Relaxed structures from a DFT study of SiH2I adsorbed on Co/Si-terminated CoSi(100) precovered with 20.5 Co per nm²

They can include metastable forms and reference structures, such as a clean host or a free molecule. Learned potentials proposed many of the starting structures, and made any amorphous part.

A slab (Co72H2ISi49, net moment 39.5 μB), relaxed in rev-vdW-DF2 with the first 48 atoms held:
124
Lattice="12.4992 0 0 -3.1248 9.3744 0 0 0 25" pbc="T T F"
Co 0 2.219 6
Co 6.25 2.219 6
Co 3.125 5.344 6
Co 9.374 5.344 6
Co 0 8.469 6
Co 6.25 8.469 6
Si 0.983 0 6.055
Si 7.232 0 6.055
Si 4.107 3.125 6.055
Si 10.357 3.125 6.055
Si 0.983 6.25 6.055
Si 7.232 6.25 6.055
Si 4.687 0.58 6.874
Si 10.937 0.58 6.874
Co 2.468 1.562 6.929
Co 8.718 1.562 6.929
Si 1.562 3.704 6.874
Si 7.812 3.704 6.874
Co -0.657 4.687 6.929
Co 5.593 4.687 6.929
Si -1.562 6.829 6.874
Si 4.687 6.829 6.874
Co 2.468 7.812 6.929
Co 8.718 7.812 6.929
Co 4.687 2.468 8.21
Co 10.937 2.468 8.21
Co 1.562 5.593 8.21
Co 7.812 5.593 8.21
Co -1.562 8.718 8.21
Co 4.687 8.718 8.21
Si 0.58 1.562 8.264
Si 6.829 1.562 8.264
Si 3.704 4.687 8.264
Si 9.954 4.687 8.264
Si 0.58 7.812 8.264
Si 6.829 7.812 8.264
Co 5.344 0 9.139
Co 11.594 0 9.139
Si 3.125 0.983 9.084
Si 9.374 0.983 9.084
Co 2.219 3.125 9.139
Co 8.469 3.125 9.139
Si 0 4.107 9.084
Si 6.25 4.107 9.084
Co -0.906 6.25 9.139
Co 5.344 6.25 9.139
Si 3.125 7.232 9.084
Si 9.374 7.232 9.084
Co 0.002 2.213 10.424
Co 6.252 2.218 10.427
Co 3.126 5.341 10.425
Co 9.381 5.335 10.42
Co 0.005 8.465 10.425
Co 6.252 8.465 10.416
Si 7.239 0.007 10.472
Si 4.112 3.129 10.479
Si 10.363 3.118 10.474
Si 0.99 6.249 10.478
Si 7.243 6.238 10.459
Si -2.134 9.373 10.474
Si 4.675 0.576 11.3
Si 10.925 0.571 11.304
Co 2.474 1.557 11.346
Si 1.552 3.7 11.296
Si 7.799 3.689 11.304
Co -0.643 4.678 11.343
Si -1.566 6.82 11.295
Si 4.669 6.819 11.299
Co 8.745 7.802 11.334
Co 8.733 1.559 11.359
Co 5.591 4.687 11.358
Co 2.478 7.811 11.352
Co 4.702 2.469 12.611
Co 10.959 2.465 12.615
Co 1.588 5.59 12.617
Co 7.832 5.58 12.59
Si 6.858 7.739 12.619
Co -1.54 8.71 12.614
Co 4.709 8.715 12.594
Si 0.598 1.506 12.712
Si 6.857 1.518 12.714
Si 3.725 4.649 12.747
Si 9.977 4.629 12.688
Si 0.607 7.763 12.711
Co 5.285 0.015 13.512
Co 2.15 3.115 13.494
Co 8.412 3.14 13.527
Co -0.956 6.246 13.498
Co 5.281 6.28 13.524
Co 8.421 9.37 13.511
Si 3.147 1.021 13.563
Si 9.422 1.065 13.633
Si 0.031 4.138 13.56
Si 6.266 4.165 13.581
Si 3.163 7.292 13.573
Si 9.4 7.261 13.563
Co 6.342 8.428 14.658
Co 0.034 2.21 14.826
Co 6.305 2.245 14.799
Co 9.461 5.315 14.788
Co 0.072 8.476 14.818
Co 3.207 5.42 14.864
Co 10.305 3.017 15.025
Co 4.033 3.094 14.987
Co 0.933 6.202 15.003
Co 7.201 6.155 14.959
Co -2.201 9.305 15.004
Co 4.084 9.325 14.954
Co 2.333 1.623 15.626
Co -0.765 4.727 15.617
Co 8.629 7.796 15.633
Co 2.361 7.901 15.635
Co 4.656 0.82 15.688
Co 8.496 1.746 15.743
Co 1.583 3.909 15.673
Co 7.763 3.977 15.736
Co 5.45 4.765 15.652
Co -1.556 7.005 15.695
Co 10.971 0.677 15.822
Co 4.748 7.085 15.838
Si 5.863 9.156 16.734
H 10.517 0.014 17.332
H 8.338 1.251 17.284
I 4.864 7.573 18.508

A slab (Co72H2ISi49, net moment 38.9 μB), relaxed in rev-vdW-DF2 with the first 48 atoms held:
124
Lattice="12.4992 0 0 -3.1248 9.3744 0 0 0 25" pbc="T T F"
Co 0 2.219 6
Co 6.25 2.219 6
Co 3.125 5.344 6
Co 9.374 5.344 6
Co 0 8.469 6
Co 6.25 8.469 6
Si 0.983 0 6.055
Si 7.232 0 6.055
Si 4.107 3.125 6.055
Si 10.357 3.125 6.055
Si 0.983 6.25 6.055
Si 7.232 6.25 6.055
Si 4.687 0.58 6.874
Si 10.937 0.58 6.874
Co 2.468 1.562 6.929
Co 8.718 1.562 6.929
Si 1.562 3.704 6.874
Si 7.812 3.704 6.874
Co -0.657 4.687 6.929
Co 5.593 4.687 6.929
Si -1.562 6.829 6.874
Si 4.687 6.829 6.874
Co 2.468 7.812 6.929
Co 8.718 7.812 6.929
Co 4.687 2.468 8.21
Co 10.937 2.468 8.21
Co 1.562 5.593 8.21
Co 7.812 5.593 8.21
Co -1.562 8.718 8.21
Co 4.687 8.718 8.21
Si 0.58 1.562 8.264
Si 6.829 1.562 8.264
Si 3.704 4.687 8.264
Si 9.954 4.687 8.264
Si 0.58 7.812 8.264
Si 6.829 7.812 8.264
Co 5.344 0 9.139
Co 11.594 0 9.139
Si 3.125 0.983 9.084
Si 9.374 0.983 9.084
Co 2.219 3.125 9.139
Co 8.469 3.125 9.139
Si 0 4.107 9.084
Si 6.25 4.107 9.084
Co -0.906 6.25 9.139
Co 5.344 6.25 9.139
Si 3.125 7.232 9.084
Si 9.374 7.232 9.084
Co 0.007 2.218 10.423
Co 6.261 2.217 10.413
Co 3.132 5.344 10.428
Co 9.372 5.34 10.423
Co 0.003 8.462 10.425
Co 6.253 8.461 10.428
Si 0.992 0.003 10.474
Si 4.115 3.134 10.462
Si 10.365 3.123 10.468
Si 7.235 6.244 10.474
Si 0.991 6.251 10.48
Si 4.117 9.368 10.473
Si 4.672 0.56 11.294
Si 10.931 0.57 11.302
Co 2.478 1.563 11.339
Co 8.741 1.552 11.345
Si 1.558 3.704 11.303
Si 7.798 3.694 11.302
Co -0.647 4.683 11.339
Si -1.572 6.83 11.29
Si 4.676 6.815 11.31
Co 8.73 7.81 11.342
Co 5.593 4.684 11.357
Co 2.477 7.808 11.359
Co 4.734 2.45 12.553
Co 10.963 2.466 12.601
Co 1.587 5.597 12.615
Co 7.812 5.587 12.615
Co -1.532 8.728 12.613
Co 4.711 8.704 12.614
Si 0.613 1.529 12.7
Si 6.865 1.507 12.675
Si 9.968 4.635 12.683
Si 6.862 7.746 12.696
Si 0.606 7.772 12.74
Si 3.738 4.635 12.775
Co 5.294 0.017 13.526
Co 11.566 0.016 13.515
Co 8.431 3.123 13.495
Co 2.147 3.157 13.509
Co -0.976 6.251 13.479
Co 5.287 6.253 13.541
Si 9.406 7.274 13.538
Si 9.417 1.042 13.583
Si 3.146 1.078 13.575
Si 0.007 4.147 13.557
Si 6.275 4.138 13.595
Si 3.156 7.262 13.577
Co 6.345 8.464 14.739
Co 0.058 2.207 14.809
Co 6.4 2.174 14.776
Co 9.43 5.348 14.768
Co 0.079 8.57 14.837
Co 4.215 2.964 14.873
Co 3.199 5.399 14.895
Co 0.965 0.003 15.015
Co 10.306 3.052 14.998
Co 7.189 6.167 15.034
Co 0.886 6.257 14.97
Co 4.063 9.286 14.976
Co -0.847 4.795 15.619
Co 2.345 7.867 15.629
Co 8.661 7.852 15.591
Co 4.708 0.798 15.749
Co 8.604 1.628 15.69
Co 2.353 1.771 15.679
Co 7.831 3.881 15.713
Co 1.379 4.024 15.665
Co 5.458 4.747 15.705
Co -1.545 7.06 15.662
Co 10.977 0.752 15.757
Co 4.721 7.079 15.797
H 6.991 5.222 16.464
Si 3.386 3.94 16.723
I 5.855 9.088 17.404
H 3.524 3.955 18.219

A slab (Co72H2ISi49, net moment 39.5 μB), relaxed in rev-vdW-DF2 with the first 48 atoms held:
124
Lattice="12.4992 0 0 -3.1248 9.3744 0 0 0 25" pbc="T T F"
Co 0 2.219 6
Co 6.25 2.219 6
Co 3.125 5.344 6
Co 9.374 5.344 6
Co 0 8.469 6
Co 6.25 8.469 6
Si 0.983 0 6.055
Si 7.232 0 6.055
Si 4.107 3.125 6.055
Si 10.357 3.125 6.055
Si 0.983 6.25 6.055
Si 7.232 6.25 6.055
Si 4.687 0.58 6.874
Si 10.937 0.58 6.874
Co 2.468 1.562 6.929
Co 8.718 1.562 6.929
Si 1.562 3.704 6.874
Si 7.812 3.704 6.874
Co -0.657 4.687 6.929
Co 5.593 4.687 6.929
Si -1.562 6.829 6.874
Si 4.687 6.829 6.874
Co 2.468 7.812 6.929
Co 8.718 7.812 6.929
Co 4.687 2.468 8.21
Co 10.937 2.468 8.21
Co 1.562 5.593 8.21
Co 7.812 5.593 8.21
Co -1.562 8.718 8.21
Co 4.687 8.718 8.21
Si 0.58 1.562 8.264
Si 6.829 1.562 8.264
Si 3.704 4.687 8.264
Si 9.954 4.687 8.264
Si 0.58 7.812 8.264
Si 6.829 7.812 8.264
Co 5.344 0 9.139
Co 11.594 0 9.139
Si 3.125 0.983 9.084
Si 9.374 0.983 9.084
Co 2.219 3.125 9.139
Co 8.469 3.125 9.139
Si 0 4.107 9.084
Si 6.25 4.107 9.084
Co -0.906 6.25 9.139
Co 5.344 6.25 9.139
Si 3.125 7.232 9.084
Si 9.374 7.232 9.084
Co 0.007 2.211 10.42
Co 6.251 2.216 10.425
Co 3.13 5.34 10.425
Co 9.377 5.34 10.416
Co 0.002 8.462 10.424
Co 6.252 8.467 10.426
Si 7.236 0.004 10.479
Si 4.115 3.124 10.478
Si 10.367 3.113 10.459
Si 0.991 6.249 10.474
Si 7.24 6.257 10.472
Si -2.136 9.368 10.474
Si 4.677 0.575 11.296
Si 10.924 0.564 11.304
Co 2.482 1.553 11.343
Si 1.559 3.695 11.295
Si 7.793 3.694 11.299
Co -0.63 4.678 11.334
Si -1.575 6.821 11.304
Si 4.675 6.826 11.3
Co 2.474 7.806 11.346
Co 8.716 1.562 11.358
Co 5.603 4.686 11.351
Co 8.733 7.809 11.359
Co 4.713 2.465 12.617
Co 10.957 2.455 12.59
Si 9.983 4.615 12.619
Co 1.585 5.585 12.614
Co 7.834 5.59 12.595
Co -1.54 8.714 12.615
Co 4.702 8.719 12.611
Si 0.602 1.505 12.688
Si 6.85 1.525 12.747
Si 3.732 4.639 12.711
Si 0.598 7.756 12.712
Si 6.858 7.768 12.714
Co 11.537 0.015 13.528
Co 2.169 3.121 13.498
Co 8.405 3.156 13.524
Co -0.953 6.246 13.511
Co 5.285 6.265 13.512
Co 2.15 9.365 13.493
Si 3.156 1.013 13.56
Si 9.392 1.041 13.581
Si 0.026 4.136 13.562
Si 6.287 4.168 13.573
Si 3.147 7.271 13.563
Si 9.421 7.314 13.634
Co 9.468 5.303 14.659
Co 0.086 2.191 14.788
Co 3.197 5.352 14.818
Co 0.034 8.459 14.825
Co 6.305 8.495 14.799
Co 6.332 2.295 14.864
Co 10.326 3.031 14.958
Co 4.058 3.077 15.003
Co 0.924 6.181 15.004
Co 7.21 6.2 14.954
Co -2.194 9.266 15.025
Co 4.033 9.344 14.987
Co 2.359 1.602 15.617
Co -0.743 4.671 15.632
Co 5.485 4.777 15.635
Co 2.333 7.874 15.626
Co 4.707 0.785 15.672
Co 10.888 0.854 15.737
Co 8.576 1.641 15.651
Co 1.57 3.881 15.695
Co 4.656 7.07 15.688
Co 8.495 7.997 15.745
Co 7.871 3.961 15.838
Co -1.528 6.928 15.823
Si 8.988 6.03 16.733
H -1.985 6.273 17.333
H 8.331 7.496 17.283
I 7.995 4.448 18.513
